First-principles data

| formula | case | functional | remark | result |
|---|---|---|---|---|
| clean Cu(111) surface | Cl atom (bonded to Al, and to Cu of the surface) of intact adsorbed AlMe2Cl, coverage 1.14 per nm² | r2SCAN ΔSCF on r2SCAN+rVV10 geometries | not checked against measurements | core-level Cl 2p3/2 binding-energy shift (relative to Cl bonded to Al in gaseous AlMe2Cl, after adding the adsorbate-free surface's work function) -2.03 eV; initial-state part of the Cl 2p3/2 shift (relative to Cl bonded to Al in gaseous AlMe2Cl, after adding the adsorbate-free surface's work function) 0.91 eV; final-state (screening) part of the Cl 2p3/2 shift (relative to Cl bonded to Al in gaseous AlMe2Cl, after adding the adsorbate-free surface's work function) -2.94 eV |
| a-Al<sub>2</sub>O<sub>3</sub> (7.2 F/nm²) | Cl atom (bonded to Al of the surface) of reacted BCl3 (split into BCl2 (on O) and Cl (on Al)), coverage 0.90 per nm² | HSE06 ΔSCF on r2SCAN+rVV10 geometries | not checked against measurements; one small patch, and a learned potential made the glass; the surface is metastable, as it has a lower form; other products may be lower | Cl 2p3/2 core-level shift with respect to B-bound Cl in gaseous BCl<sub>3</sub> -1.52 eV |